With DFT (r2SCAN), we obtain for Ga2Si2O7 (P21/c, monoclinic) a formation energy per atom of -2.55 eV per atom.
With PBE0, we obtain for Ca3Ti8SnF40 (Cm) a formation energy per atom of -3.59 eV per atom.